Relaxed structures from a DFT study of Mg on Ga's site next to a vacancy of As in GaAs (F-43m)

They can include metastable forms and reference structures, such as a clean host or a free molecule. Learned potentials proposed many of the starting structures, and made any amorphous part.

A periodic cell (As127Ga127Mg), relaxed in r2SCAN:
255
Lattice="-11.3357 11.3357 11.3357 11.3357 -11.3357 11.3357 11.3357 11.3357 -11.3357" pbc="T T T"
Ga 11.372 8.514 -8.506
As 9.911 9.994 -7.186
As 12.749 7.075 -7.076
Ga 11.335 5.664 -5.666
Ga 17.008 5.661 -5.661
Ga 14.171 8.493 -5.671
Ga 8.503 8.552 -5.725
Ga 11.308 11.323 -5.678
Ga 8.486 14.147 -5.662
As 9.916 7.115 -4.286
As 7.092 9.927 -4.264
As 12.747 9.918 -4.264
As 7.08 15.585 -4.256
As 12.752 4.247 -4.246
As 15.588 7.079 -4.247
Ga 8.502 5.687 -2.857
Ga 11.333 2.832 -2.833
Ga 17.024 2.831 -2.81
Ga 14.172 5.663 -2.831
Ga 5.67 8.505 -2.844
Ga 11.334 8.502 -2.842
Ga 8.499 11.336 -2.831
Ga 5.662 14.171 -2.835
Ga 2.821 17.019 -2.823
As 1.356 1.421 -1.357
As 12.749 1.416 -1.416
As 15.588 4.24 -1.411
As 4.264 4.264 -1.423
As 9.915 4.261 -1.43
As 7.091 7.094 -1.425
As 12.752 7.083 -1.421
As 4.25 9.917 -1.423
As 9.92 9.918 -1.419
As 7.08 12.753 -1.417
As 4.245 15.592 -1.419
Ga 2.851 2.806 -0.053
Ga 11.332 -0.001 -0.001
Ga 8.5 2.835 -0.01
Ga 14.167 2.828 0.007
Ga 17.03 5.632 -0.002
Ga 5.678 5.671 -0.008
Ga 11.333 5.668 -0.003
Ga 2.827 8.498 -0.006
Ga 8.504 8.504 0
Ga 14.179 8.488 0
Ga 5.663 11.334 0.001
Ga 11.336 11.329 0.003
Ga 2.831 14.173 -0.001
Ga 8.496 14.168 0.004
Ga -0.006 17.018 0.005
Ga 5.653 17.014 0.004
Ga 19.928 2.611 0.17
Mg 22.324 0.26 0.26
As 1.357 -1.358 1.421
As 12.749 -1.416 1.416
As 4.25 1.414 1.414
As 9.915 1.416 1.416
As 15.591 1.414 1.414
As 18.464 4.187 1.417
As 1.441 4.255 1.377
As 7.087 4.25 1.413
As 12.749 4.251 1.417
As -1.418 7.087 1.416
As 4.253 7.085 1.408
As 9.919 7.086 1.417
As 15.604 7.061 1.417
As 1.414 9.919 1.411
As 7.084 9.919 1.416
As 12.759 9.91 1.417
As -1.416 12.754 1.416
As 4.249 12.755 1.416
As 1.415 15.591 1.415
As 7.077 15.591 1.415
As 4.23 18.439 1.413
Ga 19.93 0.172 2.608
Ga 11.333 -2.833 2.833
Ga 17.025 -2.81 2.831
Ga 2.851 -0.053 2.806
Ga 8.5 -0.01 2.836
Ga 14.167 0.007 2.828
Ga 5.671 2.824 2.824
Ga 11.332 2.834 2.834
Ga 16.996 2.842 2.842
Ga 2.847 5.678 2.847
Ga 8.503 5.665 2.831
Ga 14.163 5.671 2.836
Ga -0.005 8.508 2.831
Ga 5.668 8.502 2.836
Ga 11.334 8.503 2.838
Ga 2.829 11.338 2.829
Ga 8.502 11.334 2.838
Ga 0.003 14.174 2.834
Ga 5.668 14.169 2.836
Ga 2.834 17.008 2.834
Ga 0.173 3.006 3.006
As 12.752 -4.246 4.247
As 15.588 -1.411 4.241
As 18.465 1.416 4.186
As 4.259 4.247 4.247
As 1.415 7.09 4.247
As 7.085 7.082 4.246
As -1.422 9.921 4.25
As 4.242 9.92 4.242
As -1.418 15.589 4.247
As 4.264 -1.423 4.264
As 9.915 -1.43 4.262
As 1.441 1.377 4.255
As 7.087 1.413 4.25
As 12.749 1.417 4.251
As -1.446 4.267 4.267
As 9.918 4.253 4.253
As 15.577 4.253 4.254
As 12.751 7.089 4.257
As 9.919 9.92 4.255
As 1.42 12.754 4.254
As 7.085 12.753 4.252
As 4.252 15.586 4.254
Ga 17.03 -0.002 5.632
Ga 11.335 -5.666 5.664
Ga 17.008 -5.661 5.661
Ga 8.502 -2.857 5.687
Ga 14.172 -2.831 5.663
Ga 5.678 -0.008 5.671
Ga 11.333 -0.003 5.668
Ga 2.847 2.846 5.678
Ga 8.503 2.831 5.666
Ga 14.163 2.836 5.671
Ga 0.015 5.685 5.685
Ga 5.672 5.669 5.669
Ga 11.33 5.675 5.675
Ga 16.992 5.67 5.671
Ga -2.842 8.504 5.665
Ga 2.834 8.506 5.669
Ga 8.501 8.498 5.668
Ga -0.003 11.339 5.666
Ga 5.659 11.335 5.658
Ga -2.834 14.172 5.662
Ga 2.842 14.17 5.676
Ga 8.514 14.154 5.679
As 12.749 -7.076 7.075
As 9.916 -4.286 7.116
As 15.588 -4.247 7.079
As 7.091 -1.425 7.094
As 12.752 -1.421 7.083
As -1.418 1.416 7.087
As 4.253 1.408 7.085
As 9.919 1.417 7.086
As 15.604 1.416 7.061
As 1.415 4.247 7.09
As 7.085 4.246 7.082
As 12.751 4.257 7.089
As -1.426 7.088 7.088
As 4.244 7.08 7.08
As 9.919 7.094 7.094
As 15.58 7.089 7.089
As -4.26 9.917 7.087
As 1.412 9.92 7.082
As 7.062 9.91 7.062
As 12.741 9.927 7.105
As 9.918 12.748 7.107
As -1.42 12.754 7.083
As 4.263 12.75 7.098
As -4.25 15.591 7.077
As 7.091 15.573 7.093
Ga 11.372 -8.507 8.514
Ga 14.171 -5.671 8.493
Ga 5.67 -2.844 8.506
Ga 11.334 -2.842 8.502
Ga 2.827 -0.006 8.498
Ga 8.504 0 8.504
Ga 14.179 0 8.488
Ga -0.005 2.831 8.508
Ga 5.667 2.835 8.502
Ga 11.334 2.838 8.503
Ga -2.842 5.665 8.504
Ga 2.834 5.669 8.506
Ga 8.501 5.668 8.498
Ga -5.686 8.511 8.511
Ga 0 8.504 8.504
Ga 5.664 8.495 8.495
Ga 11.304 8.535 8.536
Ga -2.838 11.335 8.498
Ga 2.83 11.336 8.5
Ga 8.492 11.285 8.493
Ga -5.669 14.17 8.494
Ga 8.503 -5.725 8.552
Ga -8.553 11.364 8.552
As 7.092 -4.264 9.927
As 12.747 -4.264 9.918
As 4.25 -1.423 9.917
As 9.92 -1.419 9.918
As 1.414 1.411 9.919
As 7.084 1.415 9.919
As 12.759 1.417 9.91
As -1.422 4.25 9.921
As 4.242 4.242 9.92
As 9.919 4.255 9.92
As -4.26 7.087 9.917
As 1.412 7.082 9.92
As 7.062 7.062 9.911
As 12.741 7.105 9.928
As -7.106 9.927 9.928
As -1.422 9.917 9.918
As 4.239 9.909 9.909
As 9.889 9.94 9.94
As 7.11 12.722 9.938
As -4.253 12.752 9.915
As 9.911 -7.186 9.994
Ga 11.308 -5.678 11.324
Ga 8.499 -2.831 11.337
Ga 5.663 0 11.334
Ga 11.336 0.003 11.33
Ga 2.829 2.828 11.338
Ga 8.501 2.838 11.334
Ga -0.003 5.666 11.339
Ga 5.659 5.658 11.335
Ga -2.838 8.498 11.335
Ga 2.83 8.5 11.336
Ga 8.491 8.493 11.285
Ga -5.672 11.333 11.333
Ga 5.659 11.319 11.32
Ga -8.552 8.551 11.365
As 9.918 7.107 12.748
As 7.111 9.938 12.723
As 7.08 -1.417 12.753
As -1.416 1.416 12.754
As 4.249 1.415 12.755
As 1.42 4.254 12.754
As 7.085 4.252 12.753
As -1.42 7.082 12.754
As 4.263 7.098 12.751
As -4.253 9.914 12.752
Ga 8.486 -5.662 14.147
Ga 5.662 -2.835 14.171
Ga 2.831 -0.001 14.174
Ga 8.496 0.004 14.169
Ga 0.003 2.834 14.174
Ga 5.668 2.836 14.169
Ga -2.834 5.661 14.172
Ga 2.842 5.676 14.17
Ga 8.514 5.679 14.154
Ga -5.669 8.493 14.17
As 7.08 -4.256 15.585
As 4.245 -1.419 15.592
As 1.415 1.415 15.591
As 7.077 1.415 15.592
As -1.418 4.247 15.589
As 4.252 4.253 15.586
As -4.25 7.077 15.591
As 7.091 7.093 15.573
Ga 2.821 -2.823 17.019
Ga -0.005 0.004 17.018
Ga 5.653 0.003 17.015
Ga 2.834 2.834 17.008
As 4.23 1.413 18.439

A periodic cell (As127Ga127Mg), relaxed in HSE06:
255
Lattice="-11.3671 11.3671 11.3671 11.3671 -11.3671 11.3671 11.3671 11.3671 -11.3671" pbc="T T T"
Ga 11.398 8.566 -8.56
Ga 8.565 11.398 -8.56
As 7.109 7.11 -7.108
As 12.786 7.117 -7.114
As 9.955 9.956 -7.122
As 7.117 12.786 -7.114
Ga 5.691 5.691 -5.683
Ga 11.371 5.694 -5.69
Ga 8.537 8.537 -5.698
Ga 5.693 11.371 -5.69
As 7.103 4.265 -4.259
As 12.786 4.266 -4.265
As 18.469 4.259 -4.255
As 4.265 7.103 -4.259
As 9.944 7.108 -4.267
As 7.108 9.945 -4.267
As 4.266 12.787 -4.265
As 4.258 18.47 -4.255
Ga 11.369 2.845 -2.84
Ga 17.052 2.831 -2.831
Ga 5.684 2.872 -2.811
Ga 2.871 5.685 -2.812
Ga 8.525 5.689 -2.842
Ga 14.209 5.681 -2.84
Ga 5.689 8.525 -2.842
Ga 11.366 8.527 -2.846
Ga 2.845 11.37 -2.84
Ga 8.527 11.367 -2.846
Ga 5.681 14.209 -2.84
Ga 2.83 17.052 -2.831
As 7.101 1.421 -1.417
As 12.789 1.42 -1.421
As 18.479 1.419 -1.417
As 4.17 4.171 -1.39
As 9.945 4.265 -1.421
As 15.628 4.261 -1.419
As 1.42 7.101 -1.417
As 7.074 7.074 -1.416
As 12.786 7.105 -1.423
As 4.264 9.946 -1.421
As 9.935 9.936 -1.421
As 1.42 12.79 -1.421
As 7.104 12.786 -1.423
As 4.261 15.629 -1.419
As 1.419 18.479 -1.417
Mg 0.329 0.33 -0.22
Ga 2.564 2.567 -0.246
Ga 5.679 0.029 0.035
Ga 11.368 0.002 0.004
Ga 17.057 -0.001 0.002
Ga 8.524 2.842 -0.001
Ga 14.211 2.84 0.005
Ga 5.631 5.632 -0.005
Ga 0.028 5.679 0.035
Ga 11.367 5.685 0.001
Ga 17.04 5.687 0.004
Ga 2.842 8.525 -0.001
Ga 8.507 8.508 -0.003
Ga 14.205 8.527 -0.004
Ga 0.002 11.368 0.004
Ga 5.684 11.367 0.001
Ga 11.362 11.362 -0.007
Ga 2.84 14.211 0.005
Ga 8.526 14.205 -0.004
Ga 5.687 17.04 0.004
Ga -0.002 17.058 0.002
Ga 19.873 2.822 0.059
Ga 2.821 19.874 0.059
As 1.441 -1.383 1.394
As 7.101 -1.42 1.427
As 12.79 -1.422 1.423
As 18.494 -1.41 1.414
As -1.384 1.442 1.394
As 4.18 1.431 1.365
As 9.944 1.42 1.422
As 15.632 1.42 1.423
As 1.43 4.181 1.366
As 7.09 4.252 1.415
As 12.787 4.266 1.425
As -1.421 7.102 1.427
As 4.251 7.091 1.415
As 9.94 7.101 1.422
As 1.42 9.945 1.422
As 7.101 9.941 1.422
As 12.783 9.945 1.418
As -1.422 12.79 1.423
As 4.266 12.788 1.425
As 9.945 12.783 1.418
As 1.42 15.632 1.423
As -1.41 18.494 1.414
Ga 11.365 -2.84 2.843
Ga 17.068 -2.83 2.832
Ga 2.859 -0.037 2.838
Ga 8.52 0.003 2.845
Ga 14.212 0 2.844
Ga 5.634 2.83 2.799
Ga 11.366 2.84 2.841
Ga 17.051 2.842 2.849
Ga -0.038 2.859 2.838
Ga 2.83 5.635 2.799
Ga 8.514 5.677 2.836
Ga 14.209 5.688 2.848
Ga 0.002 8.521 2.845
Ga 5.676 8.514 2.836
Ga 11.363 8.526 2.842
Ga -2.84 11.365 2.843
Ga 2.84 11.366 2.841
Ga 8.526 11.363 2.842
Ga 0 14.212 2.844
Ga 5.688 14.209 2.848
Ga -2.831 17.068 2.832
Ga 2.841 17.052 2.849
Ga 5.683 -2.842 2.852
Ga -2.843 5.683 2.852
As 1.418 1.419 4.237
As 7.079 1.424 4.241
As 1.423 7.08 4.242
As 7.109 -4.266 4.267
As 12.794 -4.262 4.264
As 4.279 -1.423 4.283
As 9.946 -1.419 4.264
As 15.637 -1.422 4.261
As 12.788 1.421 4.263
As -1.423 4.279 4.283
As 4.252 4.252 4.253
As 9.94 4.258 4.256
As 15.626 4.264 4.268
As -4.266 7.109 4.267
As 7.099 7.1 4.259
As 12.782 7.112 4.272
As -1.419 9.946 4.264
As 4.258 9.94 4.256
As 9.945 9.946 4.272
As -4.262 12.795 4.264
As 1.421 12.789 4.263
As 7.112 12.783 4.273
As -1.422 15.637 4.261
As 4.264 15.626 4.268
Ga 5.683 -5.684 5.685
Ga 11.355 -5.673 5.677
Ga 2.842 -2.843 5.683
Ga 8.525 -2.839 5.684
Ga 14.215 -2.838 5.686
Ga 0.007 0.008 5.667
Ga 5.691 0.001 5.691
Ga 11.366 0.002 5.685
Ga -2.844 2.843 5.683
Ga 2.827 2.828 5.669
Ga 8.508 2.84 5.67
Ga 14.207 2.841 5.688
Ga -5.684 5.683 5.685
Ga 0 5.691 5.691
Ga 5.675 5.675 5.674
Ga 11.361 5.675 5.681
Ga -2.839 8.525 5.684
Ga 2.839 8.509 5.67
Ga 8.518 8.518 5.687
Ga -5.673 11.356 5.676
Ga 0.002 11.367 5.685
Ga 5.675 11.362 5.681
Ga -2.839 14.215 5.686
Ga 2.841 14.207 5.688
As 12.819 -7.092 7.104
As 4.263 -4.265 7.108
As 9.949 -4.259 7.11
As 1.419 -1.419 7.101
As 7.111 -1.42 7.112
As 12.79 -1.419 7.105
As -1.419 1.419 7.101
As 4.26 1.423 7.102
As 9.938 1.423 7.098
As -4.265 4.263 7.108
As 1.422 4.26 7.102
As 7.099 4.262 7.101
As 12.785 4.262 7.106
As -1.42 7.111 7.112
As 4.262 7.1 7.101
As 9.944 7.094 7.095
As -4.259 9.949 7.11
As 1.423 9.939 7.098
As 7.094 9.944 7.095
As 12.757 9.949 7.129
As -7.091 12.819 7.104
As -1.419 12.79 7.105
As 4.262 12.786 7.106
As 9.95 12.758 7.13
Ga 11.255 -8.381 8.437
Ga -8.378 11.251 8.432
Ga 8.52 -5.678 8.519
Ga 5.685 -2.842 8.524
Ga 11.375 -2.839 8.531
Ga 2.841 -0.001 8.519
Ga 8.53 0.001 8.529
Ga -0.002 2.842 8.519
Ga 5.68 2.842 8.522
Ga 11.36 2.843 8.525
Ga -2.843 5.685 8.524
Ga 2.842 5.68 8.522
Ga 8.519 5.686 8.525
Ga -5.678 8.52 8.519
Ga 0.001 8.53 8.529
Ga 5.685 8.519 8.525
Ga -2.839 11.375 8.531
Ga 2.843 11.36 8.525
Ga 11.314 8.518 8.555
Ga 8.518 11.314 8.554
As 4.263 -1.421 9.946
As 9.95 -1.42 9.95
As 1.42 1.42 9.944
As 7.105 1.423 9.945
As -1.421 4.263 9.946
As 4.271 4.271 9.947
As 9.944 4.266 9.947
As 1.423 7.105 9.945
As -1.42 9.95 9.95
As 4.266 9.945 9.947
As 9.925 -7.093 10.001
As 7.104 -4.263 9.953
As -4.263 7.105 9.953
As 7.13 7.131 9.952
As -7.093 9.925 10.001
As 10.026 10.027 9.954
Ga 8.585 8.585 11.339
Ga 8.532 -2.843 11.371
Ga 5.687 0 11.363
Ga 2.845 2.845 11.36
Ga 8.525 2.845 11.367
Ga -0.001 5.687 11.363
Ga 5.7 5.7 11.362
Ga -2.844 8.532 11.371
Ga 2.844 8.525 11.367
As 7.086 -7.087 12.797
As 4.255 -4.255 12.79
As 7.105 -1.421 12.788
As 4.266 1.424 12.783
As -4.256 4.255 12.79
As 1.424 4.266 12.784
As 7.11 4.271 12.788
As -7.087 7.086 12.796
As -1.421 7.105 12.788
As 4.271 7.11 12.788
Ga 5.685 -2.843 14.208
Ga 2.845 -0.002 14.195
Ga -0.002 2.845 14.195
Ga 5.686 2.847 14.204
Ga -2.843 5.686 14.208
Ga 2.847 5.687 14.204
As 4.26 -1.417 15.629
As 1.42 1.42 15.613
As -1.418 4.26 15.629
As 4.266 4.267 15.632
Ga 0.01 0.01 17.04
Ga 2.835 2.835 17.027
Ga 2.851 -2.839 17.057
Ga -2.838 2.851 17.058

A periodic cell (As127Ga127Mg, charge -1, net moment 1 μB), relaxed in r2SCAN:
255
Lattice="-11.3357 11.3357 11.3357 11.3357 -11.3357 11.3357 11.3357 11.3357 -11.3357" pbc="T T T"
Ga 11.328 8.524 -8.496
As 7.093 7.092 -7.086
As 12.747 7.093 -7.085
As 9.923 9.951 -7.084
As 7.216 12.868 -7.066
Ga 5.679 5.672 -5.671
Ga 11.334 5.672 -5.67
Ga 8.52 8.52 -5.68
Ga 5.748 11.412 -5.677
As 4.263 7.092 -4.258
As 9.917 7.089 -4.251
As 7.101 9.934 -4.257
As 4.271 12.767 -4.26
As 7.081 4.249 -4.244
As 12.758 9.907 -4.236
Ga 5.708 14.174 -2.859
Ga 5.655 2.837 -2.821
Ga 2.843 5.673 -2.84
Ga 8.501 5.67 -2.834
Ga 14.168 5.665 -2.838
Ga 5.677 8.514 -2.842
Ga 11.34 8.497 -2.827
Ga 2.85 11.344 -2.841
Ga 8.511 11.354 -2.841
Ga 2.844 17.009 -2.834
As 1.404 1.429 -1.4
As 4.229 4.248 -1.401
As 9.917 4.249 -1.416
As 15.586 4.246 -1.426
As 7.083 7.088 -1.417
As 12.755 7.078 -1.411
As 4.257 9.924 -1.42
As 9.923 9.924 -1.417
As 1.423 12.749 -1.417
As 7.095 12.759 -1.414
As 4.273 15.587 -1.43
As 1.422 18.428 -1.414
Ga 5.644 0.016 0.015
Ga -0.039 0.061 0.049
Ga 8.496 2.832 0
Ga 14.182 2.829 0.002
Ga 19.824 2.793 -0.009
Ga 0.041 5.681 -0.009
Ga 5.656 5.669 0
Ga 11.338 5.662 0.003
Ga 2.837 8.5 -0.007
Ga 8.502 8.504 -0.002
Ga 0.005 11.323 0.002
Ga 5.672 11.339 -0.001
Ga 11.34 11.327 0.015
Ga 2.846 14.17 -0.009
Ga 0.002 17.01 0
Ga 2.771 2.873 0.05
As 1.401 -1.386 1.427
As 7.074 -1.406 1.423
As 12.759 -1.415 1.42
As 18.415 -1.414 1.422
As 4.219 1.433 1.427
As 9.918 1.412 1.412
As 15.608 1.421 1.424
As 7.077 4.248 1.416
As 12.759 4.247 1.417
As 4.248 7.09 1.422
As 9.919 7.083 1.417
As 1.412 9.897 1.424
As 7.085 9.92 1.42
As 12.758 9.908 1.427
As -1.413 12.746 1.417
As 4.249 12.746 1.42
As 1.422 15.587 1.411
As 7.082 15.587 1.424
As -1.415 18.429 1.416
As -1.428 1.491 1.465
As 1.341 4.261 1.467
Ga 5.647 -2.813 2.842
Ga 11.34 -2.83 2.838
Ga 17.006 -2.829 2.832
Ga 8.496 0.006 2.838
Ga 14.186 0.007 2.832
Ga 19.845 0.035 2.801
Ga 5.646 2.841 2.839
Ga 11.338 2.832 2.83
Ga 17.05 2.843 2.831
Ga 2.8 5.658 2.8
Ga 8.496 5.664 2.83
Ga 14.182 5.661 2.838
Ga -0.011 8.456 2.83
Ga 5.662 8.499 2.832
Ga 11.339 8.493 2.841
Ga -2.827 11.324 2.838
Ga 2.826 11.319 2.832
Ga 8.501 11.332 2.838
Ga 0.002 14.167 2.829
Ga 5.664 14.165 2.838
Ga -2.831 17.009 2.83
Ga 2.828 17.009 2.838
Ga 2.763 0.071 2.874
Ga -2.66 5.49 2.872
Mg -0.401 3.229 3.159
As 4.22 -1.387 4.246
As 12.762 1.424 4.247
As 1.326 1.507 4.245
As 9.919 4.251 4.249
As 15.609 4.251 4.248
As -4.173 7.006 4.204
As 7.077 7.077 4.25
As -1.418 9.897 4.248
As 1.41 12.743 4.247
As -1.417 15.586 4.249
As 7.075 -4.241 4.25
As 12.77 -4.235 4.255
As 9.919 -1.412 4.251
As 15.634 -1.373 4.255
As 7.077 1.423 4.251
As 4.22 4.246 4.251
As 1.304 6.956 4.268
As 12.76 7.079 4.256
As 4.207 9.871 4.255
As 9.919 9.913 4.254
As -4.245 12.745 4.256
As 7.069 12.736 4.255
As 4.246 15.586 4.251
Ga -2.557 3.052 5.621
Ga -0.202 5.407 5.637
Ga 5.668 -5.67 5.668
Ga 11.346 -5.662 5.67
Ga 2.836 -2.829 5.669
Ga 8.503 -2.834 5.668
Ga 14.201 -2.805 5.663
Ga 0.052 0.015 5.669
Ga 5.662 -0.002 5.669
Ga 11.341 0.01 5.661
Ga 2.819 2.781 5.667
Ga 8.497 2.836 5.666
Ga 14.183 2.846 5.661
Ga 5.65 5.649 5.655
Ga -5.632 5.676 5.653
Ga 11.337 5.667 5.672
Ga 2.759 8.423 5.66
Ga -2.843 8.467 5.652
Ga 8.497 8.491 5.665
Ga -5.665 11.326 5.673
Ga -0.013 11.322 5.661
Ga 5.639 11.304 5.663
Ga 11.338 11.332 5.672
Ga -2.834 14.168 5.672
Ga 2.824 14.164 5.661
Ga 8.496 14.159 5.67
As 12.756 -7.086 7.085
As 4.251 -4.253 7.082
As 9.921 -4.25 7.082
As 7.086 -1.417 7.082
As 12.764 -1.401 7.073
As -1.382 1.424 7.086
As 4.262 1.411 7.1
As 9.921 1.422 7.081
As 1.412 4.212 7.09
As -4.192 4.262 7.051
As 7.081 4.252 7.085
As 12.759 4.252 7.088
As -1.43 7.03 7.056
As -7.067 7.079 7.08
As 4.236 7.068 7.079
As 9.921 7.088 7.091
As -4.245 9.901 7.08
As 1.402 9.9 7.076
As 7.077 9.906 7.078
As -7.085 12.747 7.09
As -1.418 12.746 7.088
As 4.235 12.741 7.073
As 9.919 12.749 7.085
As 1.412 15.584 7.081
As 7.084 15.584 7.082
Ga 11.328 -8.494 8.512
Ga 8.514 -5.68 8.506
Ga 5.672 -2.839 8.499
Ga 11.345 -2.823 8.485
Ga 2.843 -0.009 8.509
Ga 8.505 0.001 8.498
Ga 0.023 2.807 8.529
Ga 5.672 2.83 8.508
Ga 11.34 2.834 8.503
Ga -2.848 5.68 8.521
Ga 2.817 5.66 8.497
Ga 8.499 5.668 8.502
Ga -5.672 8.505 8.509
Ga -0.004 8.464 8.479
Ga 5.656 8.492 8.495
Ga 11.332 8.514 8.515
Ga -8.514 11.348 8.519
Ga -2.84 11.326 8.502
Ga 2.825 11.321 8.495
Ga 8.496 11.327 8.496
Ga 0 14.166 8.503
Ga 5.657 14.16 8.485
As 9.918 -7.085 9.931
As 7.088 -4.255 9.91
As 12.761 -4.234 9.891
As 4.259 -1.425 9.925
As 9.923 -1.417 9.91
As 1.434 1.4 9.947
As 7.091 1.414 9.924
As -1.414 4.248 9.921
As 4.246 4.246 9.919
As 9.921 4.252 9.92
As -4.259 7.093 9.937
As 1.411 7.075 9.922
As 7.082 7.087 9.919
As -7.091 9.925 9.924
As -1.418 9.898 9.907
As 4.245 9.912 9.916
As 9.922 9.94 9.934
As -4.258 12.747 9.921
As 1.42 12.746 9.919
As 7.067 12.743 9.891
Ga 5.676 -5.672 11.33
Ga 2.841 -2.841 11.342
Ga 8.506 -2.843 11.331
Ga 5.675 -0.007 11.342
Ga -2.828 2.84 11.342
Ga 8.507 2.831 11.338
Ga -5.675 5.674 11.347
Ga -0.007 5.661 11.343
Ga 5.666 5.668 11.334
Ga -2.84 8.509 11.348
Ga 2.831 8.498 11.335
Ga 8.501 8.514 11.336
Ga 0 11.324 11.328
Ga 5.67 11.332 11.329
Ga 2.842 2.829 11.351
Ga -8.518 8.526 11.351
As 7.1 -7.086 12.73
As 9.918 -4.268 12.731
As 4.26 -4.26 12.752
As 7.094 -1.426 12.752
As -1.416 1.415 12.761
As 4.261 1.411 12.763
As 1.418 4.25 12.761
As 7.087 4.25 12.753
As -7.096 7.096 12.758
As -1.418 7.088 12.76
As 4.25 7.084 12.756
Ga 5.711 -2.878 14.171
Ga 2.85 -0.017 14.177
Ga 0.004 2.829 14.177
Ga 5.676 2.831 14.177
Ga -2.838 5.672 14.177
Ga 2.837 5.668 14.174
As 4.277 -1.443 15.585
As 1.426 1.407 15.589
As -1.417 4.251 15.591
As 4.256 4.251 15.59
Ga 2.844 -2.837 17.009
Ga 2.838 2.832 17.008
As 1.422 -1.417 18.426
